DFT results

| compound | symmetry | theory | R at λ = 450 nm [%] | R at λ = 550 nm [%] | R at λ = 633 nm [%] | R at λ = 650 nm [%] |
|---|---|---|---|---|---|---|
| Sc2CoPt intermetallic | Fm-3m, no. 225 | DFT-r2SCAN | 38 | 47 | 52 | 53 |
| Zr2ZnGa intermetallic | P2_1/m, no. 11 | DFT-r2SCAN | 38 | 43 | 44 | 44 |